With DFT-PBEsol, we obtain for SnAg2BaS2Se2 (#5) a lowest zone-center optical phonon frequency (negative if imaginary) of 34.67 cm-1.

With PET-OMat-S (machine-learned potential), we obtain for Ag8Pd3 (#12) a lowest zone-center optical phonon frequency (negative if imaginary) of 53.42 cm-1.

Calculations on BiAgSrBa (#216) with PET-OMat-S (machine-learned potential) yield a lowest zone-center optical phonon frequency (negative if imaginary) of 52.32 cm-1.

With DFT (r2SCAN), we obtain for Ni5Pd4 (#139) a lowest zone-center optical phonon frequency (negative if imaginary) of -479.0 cm-1.

With PET-MAD-S 1.6 (machine-learned potential), we obtain for Ag8Cu (R-3) a lowest zone-center optical phonon frequency (negative if imaginary) of 57.94 cm-1.

With DFT-PBEsol, we obtain for Co4Fe (#164) a lowest zone-center optical phonon frequency (negative if imaginary) of 37.12 cm-1.

With DFT-PBEsol, we obtain for FeRh2Ge (I4/mmm) a lowest zone-center optical phonon frequency (negative if imaginary) of 105.9 cm-1.

With rVV10, we obtain for Zr2NbTe6 (C2/m) a lowest zone-center optical phonon frequency (negative if imaginary) of 50.75 cm-1.

With MACE-MPA-0 (machine-learned potential), we obtain for Al5PAsSb3 (R3m) a lowest zone-center optical phonon frequency (negative if imaginary) of 39.23 cm-1.

Calculations on Sc6Rh5Ge (Immm) with DFT-PBEsol yield a lowest zone-center optical phonon frequency (negative if imaginary) of 71.31 cm-1.

With DFT-PBEsol, we obtain for ScMg5Ca4 (#123) a lowest zone-center optical phonon frequency (negative if imaginary) of 62.35 cm-1.

Calculations on Pd4Pt5 (#71) with EAM (force field) yield a lowest zone-center optical phonon frequency (negative if imaginary) of 66.33 cm-1.

Calculations on Mo3Hf2Ge4 (#14) with DFT-PBEsol yield a lowest zone-center optical phonon frequency (negative if imaginary) of 69.27 cm-1.

With SevenNet-l3i5+D3(BJ) (machine-learned potential), we obtain for Te2SeO7 (#31) a lowest zone-center optical phonon frequency (negative if imaginary) of 46.42 cm-1.

With DFT-PBEsol, we obtain for WV6O12 (#148) a lowest zone-center optical phonon frequency (negative if imaginary) of 119.5 cm-1.

With DFT-PBEsol, we obtain for NaFeP (P4/nmm) a lowest zone-center optical phonon frequency (negative if imaginary) of 164.3 cm-1.